{"compound": "C-type Dy2O3", "system": "Cu substitutional on Dy, lattice site of multiplicity 8 and Wyckoff letter a, bonded to 6 O, bond lengths averaging 2.28 Å", "method": "DD-RSH-CAM", "minimum Cu–O interatomic distance in charge state -1 [angstrom]": 2.07, "distance of the Cu atom from the lattice site, charge -1 [angstrom]": 0.00, "minimum Cu–O interatomic distance in charge state -2 [angstrom]": 2.14, "distance of the Cu atom from the lattice site, charge -2 [angstrom]": 0.58}